First-principles data

We ran HSE06 on a Ba atom occupying a Zr lattice site (Ba(Zr)) in monoclinic ZrO₂ and found that its shortest Ba–O bond length, q = -1 is 2.38 Å, its barium displacement from the lattice site in the -1 charge state is 0.39 Å, its shortest Ba–O bond length, q = -2 is 2.35 Å and its barium displacement from the lattice site in the -2 charge state is 0.23 Å.
When Ba on Hf's site in monoclinic HfO2 (space group P21/c) is calculated with r2SCAN (remark: this charge state isn't settled), the shortest Ba–O bond length, q = +4 is 2.38 Å, the barium displacement from the lattice site in the +4 charge state is 0.63 Å, the shortest Ba–O bond length, q = +2 is 2.40 Å, the barium displacement from the lattice site in the +2 charge state is 0.88 Å, the shortest Ba–O bond length, q = 0 is 2.35 Å and the barium displacement from the lattice site in the 0 charge state is 0.36 Å.
We ran DD-RSH-CAM on a Ba atom occupying a Ga lattice site (Ba(Ga)) in GaInZnO₄ (space group R3m, No. 160) and found that its shortest Ba–O bond length, q = +1 is 2.27 Å, its barium displacement from the lattice site in the +1 charge state is 0.78 Å, its shortest Ba–O bond length, q = 0 is 2.33 Å, its barium displacement from the lattice site in the 0 charge state is 0.07 Å, its shortest Ba–O bond length, q = -1 is 2.34 Å and its barium displacement from the lattice site in the -1 charge state is 0.16 Å.